Within PBEsol on HSE06 geometries, the (W_In + Vac_In) complex in bixbyite indium oxide (defect charge +1, S = 1/2, In positions (6 × O, d_avg = 2.18 Å) and (6 × O, d_avg = 2.19 Å), ~C1 point symmetry) (remark: this charge is never the stable one) is found to have a net spin magnetization summed over all In sites of -0.02 electrons, a net spin magnetization summed over all O sites of 1.02 electrons and a net spin magnetization summed over all W sites of 0.00 electrons.